Calculated properties

At the r2SCAN ΔSCF on r2SCAN+rVV10 geometries level, a surface Hf atom (bonded to 6 O, and to O of the adsorbate; 2.3 Å below the adsorbate-free surface's top heavy atom; one of 2 alike) beside intact adsorbed MeCHO on a-HfO2 (6.7 OH/nm²) (adsorption density 0.84 nm⁻²) (remark: its lab check passed, but had no case like this; one small patch, and a learned potential made the glass; a bond of the surface opens; less sure for a transition metal in a compound) shows a hafnium 4f7/2 core-electron binding energy shift (ΔCEBE) from the same level in the substrate of 0.43 eV, a Hf 4f7/2 initial-state shift vs. the substrate line of 0.23 eV and a ΔBE_final(Hf 4f7/2) vs. substrate peak of 0.20 eV.